At the HSE06+D3 level, a sheet of ZrSn2S2Se4 in Cm (1 layer) shows a theoretical band-gap energy of 1.17 eV.

According to HSE06+D3, a two-dimensional crystal of Pt$_2$SnTiSe$_8$ in No. 8 (2 monolayers) has a theoretical band-gap energy of 1.14 eV.

According to HSE06+D3(BJ), Tl3AlGa2Se4Te2 in Cm has a theoretical band-gap energy of 0.31 eV.

According to HSE06, the (1 0 0) face of InTaO$_4$ (indium orthotantalate) in No. 65 (t$_{film}$ = 13.5 Å) has a theoretical band-gap energy of 2.35 eV.